First-principles data

CaTl2Bi2 (Cmcm) was studied in DFT (PBEsol), where its ρ equals 9.803 g/cm3, its nearest-neighbor distance averaged over all atoms equals 3.290 Å, its a-axis lattice constant equals 4.626 Å, its length of lattice vector b equals 27.34 Å, its lattice constant c equals 4.644 Å and its smallest separation between any bismuth atom and another atom equals 3.278 Å.

Within DFT (PBEsol), GdScCu4 (Pmma) is found to have a ρ of 7.801 g/cm3 and a nearest-neighbor distance averaged over all atoms of 2.538 Å.

Within r2SCAN meta-GGA, Ag3AlS4 (Pmm2) is found to have a ρ of 4.567 g/cm3 and a nearest-neighbor distance averaged over all atoms of 2.346 Å.

Within r2SCAN meta-GGA, ZrTiFe2Ir2Ga2 (I222) is found to have a ρ of 11.43 g/cm3, a nearest-neighbor distance averaged over all atoms of 2.603 Å, an a-axis lattice constant of 5.972 Å, a length of lattice vector b of 6.160 Å and a lattice constant c of 12.24 Å.

Sr2PtAl (R3m) was studied in r2SCAN meta-GGA, where its ρ equals 4.840 g/cm3, its nearest-neighbor distance averaged over all atoms equals 2.910 Å, its a-axis lattice constant equals 4.342 Å, its lattice constant c equals 25.05 Å and its ⟨dNN⟩ (Pt site, 3-fold coordination) equals 2.507 Å.

LaRuVSi2 (I-4m2) was studied in r2SCAN meta-GGA, where its ρ equals 6.379 g/cm3, its nearest-neighbor distance averaged over all atoms equals 2.600 Å, its a-axis lattice constant equals 4.118 Å, its lattice constant c equals 10.65 Å and its ⟨dNN⟩ (V site, 4-fold coordination) equals 2.448 Å.

Within HSE06 hybrid DFT, SrMn2Te3 (P-3m1) (remark: not the ground state) is found to have a ρ of 5.515 g/cm3, a nearest-neighbor distance averaged over all atoms of 3.021 Å, an a-axis lattice constant of 4.342 Å, a lattice constant c of 10.70 Å and a ⟨dNN⟩ (Mn site, 6-fold coordination) of 2.983 Å.

PbVNO2 (P4/mmm) was studied in r2SCAN meta-GGA, where its ρ equals 8.725 g/cm3, its nearest-neighbor distance averaged over all atoms equals 2.089 Å, its a-axis lattice constant equals 3.847 Å, its lattice constant c equals 3.912 Å and its ⟨dNN⟩ (V site, 6-fold coordination) equals 1.934 Å.

Within r2SCAN meta-GGA, Ta3Ag (Pm-3n) is found to have a ρ of 15.25 g/cm3, a nearest-neighbor distance averaged over all atoms of 2.684 Å, an a-axis lattice constant of 5.214 Å and a ⟨dNN⟩ (Ag site, 12-fold coordination) of 2.915 Å.

Within r2SCAN meta-GGA, NbSiC2 (Pmc21) is found to have a ρ of 5.094 g/cm3, a nearest-neighbor distance averaged over all atoms of 1.923 Å, an a-axis lattice constant of 3.286 Å, a length of lattice vector b of 6.119 Å, a lattice constant c of 4.701 Å and a ⟨dNN⟩ (Nb site, 4-fold coordination) of 2.144 Å.

Within r2SCAN meta-GGA, Ir3CuAl6 (P3m1) is found to have a ρ of 8.655 g/cm3, a nearest-neighbor distance averaged over all atoms of 2.490 Å, an a-axis lattice constant of 4.164 Å, a lattice constant c of 10.25 Å and a ⟨dNN⟩ (Ir site, 11-fold coordination) of 2.655 Å.

Rb3MnO4 (I-42m) was studied in HSE06 hybrid DFT, where its ρ equals 3.685 g/cm3, its nearest-neighbor distance averaged over all atoms equals 2.122 Å, its a-axis lattice constant equals 6.798 Å, its lattice constant c equals 7.320 Å and its ⟨dNN⟩ (Rb site, 4-fold coordination) equals 2.841 Å.

Within DFT (PBEsol), RhCo2Fe9 (P4/mmm) is found to have a ρ of 9.838 g/cm3, a nearest-neighbor distance averaged over all atoms of 2.405 Å, an a-axis lattice constant of 3.442 Å, a lattice constant c of 10.30 Å and a ⟨dNN⟩ (Fe site, 12-fold coordination) of 2.432 Å.

Ag2HfSe3 (Cmc21) was studied in DFT (PBEsol), where its ρ equals 7.001 g/cm3, its nearest-neighbor distance averaged over all atoms equals 2.507 Å, its a-axis lattice constant equals 11.77 Å, its length of lattice vector b equals 7.231 Å, its lattice constant c equals 7.034 Å and its ⟨dNN⟩ (Hf site, 4-fold coordination) equals 2.519 Å.

Ca8Pd5AuZn2 (Fmm2) (Fmm2 ordering, 17% unlike pairs) was studied in r2SCAN meta-GGA, where its ρ equals 5.037 g/cm3, its nearest-neighbor distance averaged over all atoms equals 2.842 Å, its a-axis lattice constant equals 8.134 Å, its length of lattice vector b equals 8.795 Å and its lattice constant c equals 21.76 Å.

Sc5RuAg4 (P4/mmm) was studied in r2SCAN meta-GGA, where its ρ equals 6.580 g/cm3, its nearest-neighbor distance averaged over all atoms equals 2.894 Å, its a-axis lattice constant equals 3.317 Å, its lattice constant c equals 17.37 Å and its ⟨dNN⟩ (Ru site, 8-fold coordination) equals 2.791 Å.

Pb4SSe2Te (R3m) was studied in r2SCAN meta-GGA, where its ρ equals 7.932 g/cm3, its nearest-neighbor distance averaged over all atoms equals 3.071 Å and its a-axis lattice constant equals 4.395 Å.

TiFe2In (P4/mmm) was studied in r2SCAN meta-GGA (remark: doubtful), where its ρ equals 7.419 g/cm3, its nearest-neighbor distance averaged over all atoms equals 2.633 Å, its a-axis lattice constant equals 3.205 Å, its lattice constant c equals 5.980 Å and its ⟨dNN⟩ (In site, 14-fold coordination) equals 2.968 Å.

Within r2SCAN meta-GGA, RhSiS (P21/c) is found to have a ρ of 5.792 g/cm3, a nearest-neighbor distance averaged over all atoms of 2.298 Å, an a-axis lattice constant of 5.787 Å, a length of lattice vector b of 5.865 Å, a lattice constant c of 5.850 Å and an interaxial angle β in the conventional cell of 109.7 °.

Sn2CrTe2F2 (P-4m2) was studied in DFT (PBEsol) (remark: not the ground state), where its ρ equals 6.210 g/cm3, its nearest-neighbor distance averaged over all atoms equals 2.562 Å, its a-axis lattice constant equals 3.999 Å, its lattice constant c equals 9.745 Å and its ⟨dNN⟩ (Cr site, 4-fold coordination) equals 2.657 Å.

Cu3VSe4 (Pmn21) was studied in r2SCAN meta-GGA, where its ρ equals 5.558 g/cm3, its nearest-neighbor distance averaged over all atoms equals 2.344 Å, its a-axis lattice constant equals 7.703 Å, its length of lattice vector b equals 6.682 Å, its lattice constant c equals 6.471 Å and its smallest separation between any copper atom and another atom equals 2.392 Å.

YCuTe2 (P-3m1) was studied in r2SCAN meta-GGA, where its ρ equals 6.477 g/cm3, its nearest-neighbor distance averaged over all atoms equals 2.921 Å, its a-axis lattice constant equals 4.233 Å, its lattice constant c equals 6.734 Å and its ⟨dNN⟩ (Cu site, 6-fold coordination) equals 2.871 Å.

Within r2SCAN meta-GGA, Sr2MgGa3 (Cm) is found to have a ρ of 4.481 g/cm3, a nearest-neighbor distance averaged over all atoms of 2.901 Å, an a-axis lattice constant of 11.24 Å, a length of lattice vector b of 4.711 Å, a lattice constant c of 7.866 Å and an interaxial angle β in the conventional cell of 133.3 °.

Within r2SCAN meta-GGA, Y4PdGa3 (Imm2) is found to have a ρ of 5.910 g/cm3, a nearest-neighbor distance averaged over all atoms of 2.847 Å, an a-axis lattice constant of 3.951 Å, a length of lattice vector b of 4.363 Å, a lattice constant c of 21.88 Å and a ⟨dNN⟩ (Pd site, 9-fold coordination) of 2.979 Å.

Within r2SCAN meta-GGA, Ti2SnP (P63/mmc) is found to have a ρ of 5.647 g/cm3, a nearest-neighbor distance averaged over all atoms of 2.536 Å, an a-axis lattice constant of 3.499 Å, a lattice constant c of 13.62 Å and a ⟨dNN⟩ (P site, 6-fold coordination) of 2.415 Å.

Within r2SCAN meta-GGA, Y2Si2O7 (Fd-3m) (under uniaxial strain of +1% in the [110] direction) is found to have a ρ of 5.141 g/cm3, a nearest-neighbor distance averaged over all atoms of 1.896 Å, a shortest Y–neighbor distance in the first coordination shell of 2.084 Å, a d_max from Y to its first coordination shell of 2.087 Å and an average lateral strain of -0.252 %. Experiment gives unstrained Y2Si2O7 (phase not stated) a density of 4.06 g/cm³.

VN (I4/mmm) was studied in r2SCAN meta-GGA, where its ρ equals 6.233 g/cm3, its nearest-neighbor distance averaged over all atoms equals 2.049 Å, its a-axis lattice constant equals 2.906 Å, its lattice constant c equals 4.097 Å and its ⟨dNN⟩ (V site, 6-fold coordination) equals 2.053 Å. In experiments on VN (cubic, Fm-3m), the density is 6.04 g/cm³.

Within r2SCAN meta-GGA, MgHgSeTe (P3m1) is found to have a ρ of 5.738 g/cm3, a nearest-neighbor distance averaged over all atoms of 2.684 Å, an a-axis lattice constant of 4.469 Å, a lattice constant c of 21.66 Å and a ⟨dNN⟩ (Mg site, 4-fold coordination) of 2.704 Å.

Within HSE06 hybrid DFT, Hg2Zn3SSe4 (R3m) is found to have a ρ of 6.302 g/cm3, a nearest-neighbor distance averaged over all atoms of 2.471 Å, an a-axis lattice constant of 4.124 Å, a lattice constant c of 50.72 Å and a ⟨dNN⟩ (Hg site, 4-fold coordination) of 2.605 Å.

Cu2InBSe4 (Fmm2) was studied in r2SCAN meta-GGA, where its ρ equals 5.784 g/cm3 and its nearest-neighbor distance averaged over all atoms equals 2.237 Å.

Within HSE06+D3, C4H20Al4Cl2P2O6 (P-1) is found to have a ρ of 1.601 g/cm3, a nearest-neighbor distance averaged over all atoms of 1.281 Å, an a-axis lattice constant of 5.184 Å, a length of lattice vector b of 9.407 Å, a lattice constant c of 9.504 Å and a ⟨dNN⟩ (Al site, 2-fold coordination) of 1.775 Å.

Within DFT (PBEsol), PuGe3 (Pm-3m) (remark: not the ground state) is found to have a ρ of 10.45 g/cm3, a nearest-neighbor distance averaged over all atoms of 2.961 Å, an a-axis lattice constant of 4.187 Å and a ⟨dNN⟩ (Ge site, 12-fold coordination) of 2.961 Å. As measured, it has a density of 10.07 g/cm³ (AuCu3 type, X-ray) and a = 4.223 Å (cubic).